First-principles data

## Zn₄PbSe₂Te₃ (C2/m, monoclinic), P = 1.5 GPa
DFT (r2SCAN) results
volume: 23 Å³/atom